Simulation summary

Formula, Space group, Method, Surface energy [J/m²]
Fe4Al(110), "I4/m, #87", r2SCAN meta-GGA, 2.39
KNb5Te8(20-1), "C2/m, #12", r2SCAN+rVV10, 0.30